DFT results

r2SCAN meta-GGA gives Ga6La4O15 (Ima2, no. 46) (remark: signs depend on the cell's orientation) a piezoelectric strain coefficient d15 of 25.8 pC/N, a piezoelectric strain coefficient d24 of 1.4 pC/N, a piezoelectric strain coefficient d31 of 0.5 pC/N, a piezoelectric strain coefficient d32 of -1.6 pC/N and a piezoelectric strain coefficient d33 of 0.0 pC/N. r2SCAN meta-GGA predicts that Cd2Dy (P6/mmm, no. 191) has a superconducting transition temperature for μ* = 0.10 without 4f moments of 2.3 K and a superconducting transition temperature for μ* = 0.16 without 4f moments of 1.1 K. r2SCAN meta-GGA gives β-silver metavanadate (Cm, no. 8) (evaluated at temperature T = 300 K) a frequency at 50% cumulative lattice thermal conductivity for 100 nm grains of 195 cm-1 and a frequency at 90% cumulative lattice thermal conductivity for 100 nm grains of 627 cm-1. r2SCAN meta-GGA gives AuCe2P2O (P-1, no. 2) (evaluated at temperature T = 300 K) an intragranular κ_lat along the a axis (grain size 100 nm) of 2.9 W/(m·K), a grain-interior phonon thermal conductivity parallel to b at 100 nm grain size of 1.5 W/(m·K) and a κ_L ∥ c (within one 100 nm grain) of 1.3 W/(m·K). r2SCAN meta-GGA gives HfBa2O4 (I4/mmm, no. 139) (evaluated at temperature T = 600 K) an intragranular κ_lat along the a axis (grain size 100 nm) of 2.1 W/(m·K), a grain-interior phonon thermal conductivity parallel to b at 100 nm grain size of 2.1 W/(m·K) and a κ_L ∥ c (within one 100 nm grain) of 1.5 W/(m·K). r2SCAN meta-GGA predicts that η-uranium trioxide has a mean onsite force constant of the uranium atoms of 593 N/m and a mean onsite force constant of the oxygen atoms of 183 N/m. r2SCAN meta-GGA gives TmNaS2 (R-3m, no. 166) (evaluated at temperature T = 600 K) an intragranular κ_lat along the a axis (grain size 100 nm) of 2.2 W/(m·K), a grain-interior phonon thermal conductivity parallel to b at 100 nm grain size of 2.2 W/(m·K) and a κ_L ∥ c (within one 100 nm grain) of 0.70 W/(m·K). r2SCAN meta-GGA gives CoEuOS (P63mc, no. 186) (evaluated at temperature T = 300 K) a phonon thermal conductivity (κ_ph) of 8.7 W/(m·K), an isotopically pure κ_ph of 8.8 W/(m·K), a lattice thermal conductivity at a crystallite size of 100 nm of 4.9 W/(m·K), a lattice component of thermal diffusivity of 4.1 mm²/s, a C_V/V of 2.13 MJ/(m³ K) and a heat-capacity-weighted phonon–phonon linewidth in per cent of frequency of 1.3. r2SCAN+U and HSE06 predicts that CrB2F8 (C2/c, no. 15) has a highest polar LO phonon frequency of 1286 cm-1. r2SCAN+U gives HfCoF6 (R-3, no. 148) a first moment of the normalized cobalt partial phonon density of states of 225 cm-1, a first moment of the normalized hafnium partial phonon density of states of 164 cm-1 and a first moment of the normalized fluorine partial phonon density of states of 290 cm-1. r2SCAN meta-GGA predicts that barium azide (P21/m, no. 11) has an electronic contribution to the dielectric constant of 2.93, a lattice contribution to the static dielectric constant of 4.00, an optical refractive index of 1.71, a linear birefringence of 0.311, a normal-incidence reflectance below the band gap of 0.069 and a clamped-ion polarisability of 10.6 Å³ per formula unit. r2SCAN meta-GGA predicts that Rh2O3(II)-type gallium oxide has a first moment of the normalized gallium partial phonon density of states of 232 cm-1 and a first moment of the normalized oxygen partial phonon density of states of 487 cm-1. r2SCAN + SOC predicts that holes in the valence band of ordered Mg0.8Cd0.2Te (P3m1, no. 156) has a Seebeck coefficient α for a doping density of 1e+18/cm³ at room temperature of 359 μV K⁻¹, a Seebeck coefficient α for a doping density of 1e+19/cm³ at room temperature of 170 μV K⁻¹, a Seebeck coefficient α for a doping density of 1e+20/cm³ at room temperature of 63 μV K⁻¹ and a Seebeck coefficient α for a doping density of 1e+21/cm³ at room temperature of 25 μV K⁻¹. HSE06 + SOC predicts that conduction-band electrons in AlGaAsP (R3m, no. 160) has a Seebeck coefficient α for a doping density of 1e+18/cm³ at room temperature of -498 μV K⁻¹, a Seebeck coefficient α for a doping density of 1e+19/cm³ at room temperature of -301 μV K⁻¹, a Seebeck coefficient α for a doping density of 1e+20/cm³ at room temperature of -123 μV K⁻¹ and a Seebeck coefficient α for a doping density of 1e+21/cm³ at room temperature of -42 μV K⁻¹. r2SCAN meta-GGA predicts that Ti2SrBaN4 (P4mm, no. 99) (evaluated at temperature T = 600 K) has a median mean free path of heat-carrying phonons of 7.3 nm, a median phonon group velocity (heat-carrying modes) of 2.9 km s⁻¹ and a median phonon lifetime (heat-carrying modes) of 3.1 ps. r2SCAN + SOC predicts that BaLiP (P63/mmc, no. 194) has an intrinsic S_aa(900 K) of -263 μV K⁻¹ and a Seebeck coefficient S_c of the undoped material at 900 K of -93 μV K⁻¹.